DFT results

compound  symmetry  system  method  lowest zone-center optical phonon frequency (negative if imaginary) [cm⁻¹]
TiMo  Cmmm  +1.2% shear strain between [100] and [010]  GGA-PBEsol  175.2
CdZnAsCl  R3m  -  PBE+D3(BJ)  -48.91